Computed values

Formula; Symmetry; System; experiment; Theory; Result
CoPd; P3m1; -; -; PBE; "unit cell dimension a 2.678 Å; unit-cell parameter c 17.17 Å; density 10.29 g/cm^3; average nearest-neighbor distance ⟨dNN⟩ 2.570 Å; shortest Co nearest-neighbour distance 2.459 Å; distance from cobalt to the furthest atom in its first coordination sphere 2.678 Å"
cubic Ru₅Cu₃; Im-3m; at 6 GPa; -; PBEsol; "unit cell dimension a 5.866 Å; density 11.45 g/cm^3; average nearest-neighbor distance ⟨dNN⟩ 2.540 Å; shortest Ru nearest-neighbour distance 2.540 Å; distance from ruthenium to the furthest atom in its first coordination sphere 2.540 Å; (V − V0)/V0 -2.189 %"
monoclinic GaAlSb₂; C2/m; -; -; PBE; "unit cell dimension a 7.658 Å; b-axis lattice constant 3.260 Å; unit-cell parameter c 7.716 Å; density 5.916 g/cm^3; average nearest-neighbor distance ⟨dNN⟩ 2.860 Å; conventional unit-cell parameter β 97.50 degrees"
monoclinic GaAlN₂; Cm; -; -; PBE; "unit cell dimension a 11.66 Å; b-axis lattice constant 3.175 Å; unit-cell parameter c 5.494 Å; density 4.617 g/cm^3; average nearest-neighbor distance ⟨dNN⟩ 1.920 Å; conventional unit-cell parameter β 118.1 degrees"
rhombohedral In₂CS; R3m; -; -; PBEsol; "unit cell dimension a 3.795 Å; unit-cell parameter c 19.82 Å; density 5.515 g/cm^3; average nearest-neighbor distance ⟨dNN⟩ 2.269 Å; shortest C nearest-neighbour distance 2.151 Å; distance from carbon to the furthest atom in its first coordination sphere 2.230 Å"
monoclinic Pb₄Zn₂SeTe₅; Pm; -2.4% biaxial strain in the (010) plane; -; PBE; "unit cell dimension a 7.586 Å; b-axis lattice constant 4.521 Å; unit-cell parameter c 12.04 Å; density 6.949 g/cm^3; average nearest-neighbor distance ⟨dNN⟩ 2.840 Å; shortest Zn nearest-neighbour distance 2.589 Å"
orthorhombic ZrSiO₄; Cmmm; at 3 GPa; ZrSiO4 (zircon, I41/amd) at ambient pressure: density = 4.69 g/cm³ (high type); PBEsol; "unit cell dimension a 6.349 Å; b-axis lattice constant 6.519 Å; unit-cell parameter c 2.949 Å; density 4.988 g/cm^3; average nearest-neighbor distance ⟨dNN⟩ 1.849 Å; shortest Si nearest-neighbour distance 1.767 Å"
trigonal Sn₃Ge₃Si₂; P3m1; -; -; PBE; "unit cell dimension a 4.222 Å; unit-cell parameter c 14.14 Å; density 4.793 g/cm^3; average nearest-neighbor distance ⟨dNN⟩ 2.560 Å; shortest Sn nearest-neighbour distance 2.627 Å; distance from tin to the furthest atom in its first coordination sphere 2.832 Å"